Simulation summary

NaAlS₂ in P-3m1, #164 | PET-OMat-S (machine-learned potential) | modulus of rigidity (Hill average): 35.25 GPa | Hill-averaged Young's modulus: 88.01 GPa | C11: 129.7 GPa | C12: 41.44 GPa | C13: 19.17 GPa | C33: 110.8 GPa
Ta₂NbC₃ in Immm, #71 | MACE-MPA-0 (machine-learned potential) | modulus of rigidity (Hill average): 206.1 GPa | Hill-averaged Young's modulus: 521.0 GPa | Hill-averaged Poisson ratio: 0.264 | isotropic aggregate V_P: 7.307 km/s | polycrystalline transverse sound velocity: 4.136 km/s | elastic Debye temperature θ_D: 610.6 K
LaCu2GeSi in I4mm | SevenNet-l3i5 (machine-learned potential) | modulus of rigidity (Hill average): 41.22 GPa | Hill-averaged Young's modulus: 108.3 GPa | C11: 159.3 GPa | C12: 52.67 GPa | C13: 80.19 GPa | C33: 127.5 GPa
Ag₄Sn₂Se₃STe₂ in P1, #1 | SevenNet-0+D3(BJ) (machine-learned potential) | modulus of rigidity (Hill average): 4.81 GPa | Hill-averaged Young's modulus: 13.93 GPa | maximum zone-centre vibrational frequency of the computational cell: 304.8 cm-1 | ΔE_mix vs. Cmc21 Ag₂SnSe₂Te and Cmc21 Ag₂SnS₂Te: -0.393 meV/atom | Hill-averaged Poisson ratio: 0.449 | isotropic aggregate V_P: 2.996 km/s
TiIr2In in P4/mmm | PET-OMat-S (machine-learned potential) | modulus of rigidity (Hill average): 78.19 GPa | Hill-averaged Young's modulus: 207.1 GPa | C11: 268.3 GPa | C12: 156.5 GPa | C13: 159.4 GPa | C33: 278.7 GPa
MgTa₃B₈ in P6/mmm, #191 | SevenNet-0 (machine-learned potential) | modulus of rigidity (Hill average): 77.35 GPa | Hill-averaged Young's modulus: 212.4 GPa | C11: 438.6 GPa | C12: 226.3 GPa | C13: 199.0 GPa | C33: 391.7 GPa
InGaAl₂P₄ in Amm2, #38 | r2SCAN | modulus of rigidity (Hill average): 47.39 GPa | Hill-averaged Young's modulus: 119.6 GPa | Hill-averaged Poisson ratio: 0.262 | empirically estimated Vickers hardness: 7.156 GPa | isotropic aggregate V_P: 6.500 km/s
BeCdSn₂P₄ in I-4, #82 | PET-OMAD-S (machine-learned potential) | modulus of rigidity (Hill average): 33.65 GPa | Hill-averaged Young's modulus: 86.78 GPa | C11: 97.15 GPa | C12: 53.58 GPa | C13: 53.73 GPa | C33: 102.6 GPa
NbMnRu2 in P4/mmm | MACE-MPA-0 (machine-learned potential) | modulus of rigidity (Hill average): 90.29 GPa | Hill-averaged Young's modulus: 240.7 GPa | C11: 376.1 GPa | C12: 133.7 GPa | C13: 211.7 GPa | C33: 293.5 GPa
Sc₂Al₃N₅ in Imm2, #44 | PET-OMat-S (machine-learned potential) | modulus of rigidity (Hill average): 75.92 GPa | Hill-averaged Young's modulus: 196.6 GPa | Hill-averaged Poisson ratio: 0.295 | isotropic aggregate V_P: 8.894 km/s | polycrystalline transverse sound velocity: 4.797 km/s | elastic Debye temperature θ_D: 693.9 K
ZrSe in P4/nmm, #129 | PET-OMAD-S (machine-learned potential) | modulus of rigidity (Hill average): 41.66 GPa | Hill-averaged Young's modulus: 105.9 GPa | C11: 163.1 GPa | C12: 112.0 GPa | C13: 53.51 GPa | C33: 63.59 GPa
CsBe₄P₂As in P4/mmm, #123 | PET-MAD-S 1.6 (machine-learned potential) | modulus of rigidity (Hill average): 40.42 GPa | Hill-averaged Young's modulus: 96.45 GPa | C11: 146.3 GPa | C12: 5.73 GPa | C13: 24.20 GPa | C33: 80.72 GPa
zinc selenate (ZnSeO₄) in I4₁/a, #88 | rVV10 | modulus of rigidity (Hill average): 24.27 GPa | Hill-averaged Young's modulus: 62.97 GPa | C11: 146.4 GPa | C12: 98.74 GPa | C13: 45.68 GPa
HfZrTi₈Mn₂ in P-1, #2 | PET-OMat-S (machine-learned potential) | modulus of rigidity (Hill average): 53.29 GPa | Hill-averaged Young's modulus: 138.9 GPa | maximum zone-centre vibrational frequency of the computational cell: 277.8 cm-1 | ΔE_mix vs. C2/m ZrTi₄Mn and C2/m HfTi₄Mn: -0.091 meV/atom | Hill-averaged Poisson ratio: 0.303 | isotropic aggregate V_P: 5.477 km/s
Pt₈NiAg in P2/m, #10 | r2SCAN (remark: doubtful) | modulus of rigidity (Hill average): 68.24 GPa | Hill-averaged Young's modulus: 187.0 GPa | maximum zone-centre vibrational frequency of the computational cell: 221.4 cm-1 | ΔE_mix vs. R-3m Pt₄Ni and R-3m Pt₄Ag: 32.55 meV/atom | Hill-averaged Poisson ratio: 0.370 | isotropic aggregate V_P: 4.175 km/s
CsAgCdSe₂ in Cmme, #67 | SevenNet-0 (machine-learned potential) | modulus of rigidity (Hill average): 5.21 GPa | Hill-averaged Young's modulus: 13.69 GPa | maximum zone-centre vibrational frequency of the computational cell: 212.9 cm-1 | Hill-averaged Poisson ratio: 0.315 | isotropic aggregate V_P: 1.945 km/s | polycrystalline transverse sound velocity: 1.011 km/s
ZrVAs in I4/mmm, #139 | SevenNet-l3i5 (machine-learned potential) | modulus of rigidity (Hill average): 64.19 GPa | Hill-averaged Young's modulus: 170.0 GPa | C11: 209.0 GPa | C12: 138.1 GPa | C13: 117.1 GPa | C33: 300.3 GPa
Cs₂V₂TeSSe₄ in P1, #1 | MACE-MPA-0 (machine-learned potential) | modulus of rigidity (Hill average): 4.65 GPa | Hill-averaged Young's modulus: 12.03 GPa | maximum zone-centre vibrational frequency of the computational cell: 365.6 cm-1 | ΔE_mix vs. P-1 CsVSSe₂ and P-1 CsVTeSe₂: 2.066 meV/atom | Hill-averaged Poisson ratio: 0.294 | isotropic aggregate V_P: 1.962 km/s
GaAl3PN3 in Pm | PET-OMAD-S (machine-learned potential) | modulus of rigidity (Hill average): 75.52 GPa | Hill-averaged Young's modulus: 193.9 GPa | Hill-averaged Poisson ratio: 0.284 | empirically estimated Vickers hardness: 11.40 GPa | isotropic aggregate V_P: 8.227 km/s | polycrystalline transverse sound velocity: 4.521 km/s
GePtS₃Se in C2/m, #12 | PET-OMAD-S (machine-learned potential) | modulus of rigidity (Hill average): 31.44 GPa | Hill-averaged Young's modulus: 78.39 GPa | Hill-averaged Poisson ratio: 0.247 | isotropic aggregate V_P: 3.929 km/s | polycrystalline transverse sound velocity: 2.278 km/s | elastic Debye temperature θ_D: 276.2 K
TaV₃Pt₄ in I4/mmm, #139 | PET-OMAD-S (machine-learned potential) | modulus of rigidity (Hill average): 151.1 GPa | Hill-averaged Young's modulus: 376.4 GPa | maximum zone-centre vibrational frequency of the computational cell: 267.7 cm-1 | ΔE_mix vs. P4/mmm VPt and P4/mmm TaPt: 6.128 meV/atom | Hill-averaged Poisson ratio: 0.246 | isotropic aggregate V_P: 5.264 km/s
Ga3AlN2P2 in Cm | PET-OMat-S+D3(BJ) (machine-learned potential) | modulus of rigidity (Hill average): 63.96 GPa | Hill-averaged Young's modulus: 161.3 GPa | Hill-averaged Poisson ratio: 0.261 | empirically estimated Vickers hardness: 9.658 GPa | isotropic aggregate V_P: 6.667 km/s | polycrystalline transverse sound velocity: 3.792 km/s
MgCdHg₂Te₄ in I-42m, #121 | PBEsol | modulus of rigidity (Hill average): 13.25 GPa | Hill-averaged Young's modulus: 35.81 GPa | C11: 50.92 GPa | C12: 35.32 GPa | C13: 34.73 GPa
LaNiP in I4₁md, #109 | MACE-MPA-0 (machine-learned potential) | modulus of rigidity (Hill average): 52.29 GPa | Hill-averaged Young's modulus: 134.3 GPa | C11: 168.2 GPa | C12: 64.39 GPa | C13: 73.23 GPa | C33: 176.2 GPa
TiAgZnAl in Pmmm | PET-OMat-S (machine-learned potential) | modulus of rigidity (Hill average): 46.84 GPa | Hill-averaged Young's modulus: 121.5 GPa | Hill-averaged Poisson ratio: 0.297 | isotropic aggregate V_P: 5.044 km/s | polycrystalline transverse sound velocity: 2.711 km/s | elastic Debye temperature θ_D: 356.4 K
Pt₃Pd₆TlCd₂ in C2/m, #12 | MACE-MPA-0 (machine-learned potential) | modulus of rigidity (Hill average): 43.54 GPa | Hill-averaged Young's modulus: 117.8 GPa | maximum zone-centre vibrational frequency of the computational cell: 177.1 cm-1 | Hill-averaged Poisson ratio: 0.353 | isotropic aggregate V_P: 3.756 km/s | polycrystalline transverse sound velocity: 1.789 km/s
InAl₄AsSb₄ in R3m, #160 | PET-OMAD-S (machine-learned potential) | modulus of rigidity (Hill average): 27.72 GPa | Hill-averaged Young's modulus: 70.12 GPa | C11: 92.23 GPa | C12: 30.83 GPa | C13: 25.89 GPa | C33: 97.94 GPa
MoVAl₆ in P4/mmm, #123 | PET-MAD-S 1.6 (machine-learned potential) | modulus of rigidity (Hill average): 92.18 GPa | Hill-averaged Young's modulus: 223.3 GPa | C11: 216.8 GPa | C12: 129.6 GPa | C13: 48.48 GPa | C33: 273.2 GPa
PbGe₇ in I-42m, #121 | PET-OMat-S (machine-learned potential) | modulus of rigidity (Hill average): 32.92 GPa | Hill-averaged Young's modulus: 80.85 GPa | C11: 80.57 GPa | C12: 34.42 GPa | C13: 34.16 GPa | C33: 79.62 GPa
InAl₄GaN₆ in Cm, #8 | PET-OMAD-S (machine-learned potential) | modulus of rigidity (Hill average): 98.63 GPa | Hill-averaged Young's modulus: 250.6 GPa | maximum zone-centre vibrational frequency of the computational cell: 743.5 cm-1 | ΔE_mix vs. P31m InGa₅N₆ and P31m InAl₅N₆: -4.287 meV/atom | Hill-averaged Poisson ratio: 0.271 | empirically estimated Vickers hardness: 14.89 GPa
AgIn₃P₂Te₂ in P-4m2, #115 | GAM | modulus of rigidity (Hill average): 18.84 GPa | Hill-averaged Young's modulus: 48.74 GPa | C11: 71.15 GPa | C12: 17.50 GPa | C13: 29.62 GPa | C33: 58.48 GPa
YCuP2 in I-4m2 | PET-OMat-S (machine-learned potential) | modulus of rigidity (Hill average): 61.66 GPa | Hill-averaged Young's modulus: 152.9 GPa | C11: 185.2 GPa | C12: 66.60 GPa | C13: 51.68 GPa | C33: 172.6 GPa